Calculated properties

Within DFT (r2SCAN), Ag2HgBr2I2 (space group P1) is found to have a mean electron effective mass of 0.28 m_e. Within SG4, α-SnSe (space group Pnma) (+4.5% shear strain between [100] and [001]) is found to have a mean electron effective mass of 0.18 m_e. Within MS2, SrTlO6I (space group P312) is found to have a mean electron effective mass of 0.42 m_e. Within r2SCAN+D3(BJ), In3GaSe3S (space group R3m) (shear strain of +3.6% between the [11-20] and [0001] directions) is found to have a mean electron effective mass of 0.13 m_e. Ba3SrGe2O6 (space group P-3m1) (+2% (10-10) biaxial strain, out-of-plane dimension fixed) was studied in DFT (r2SCAN) (remark: doubtful), where its mean electron effective mass equals 1.19 m_e. Within EV93, K4CuAgSbBi (space group Cm) is found to have a mean electron effective mass of 0.37 m_e. GaAlBP3 (space group Cm) (fixed GaAlBAs3 cell) was studied in DFT-LDA, where its mean electron effective mass equals 0.35 m_e. Within rev-vdW-DF2, MgZrO3 (space group P4mm) is found to have a mean electron effective mass of 0.44 m_e. Within TASK, BaHfS3 (space group R-3) is found to have a mean electron effective mass of 1.18 m_e. Within DFT (PBEsol), LiCu2TaSeS3 (space group Ima2) is found to have a mean electron effective mass of 1.02 m_e. Pb4CdS2Se3 (space group R-3m) (fixed Pb4MgS2Se3 cell) was studied in HSE12s+SOC (remark: doubtful), where its mean electron effective mass equals 0.11 m_e. Within MVS, SnCl2F (space group I4/mmm) (under an applied pressure of 2 GPa) is found to have a mean electron effective mass of 0.30 m_e.